First-principles data

According to r2SCAN+rVV10, orthorhombic Ti2Se(010) covered by hexagonal PtSn(10-11) has a work of separation of 2.84 J/m², a shortest distance across of 2.49 Å and a contact potential of 1.16 eV. At the HSE06 + SOC level, the GaAs1−xSbx (x = 0.4375)/CdS1−xSex (x = 0.3125) heterojunction, pseudomorphic on InP(110) (remark: this method failed a lab check: barrier for electrons) shows an electron barrier from the first layer into the second of -0.370 eV.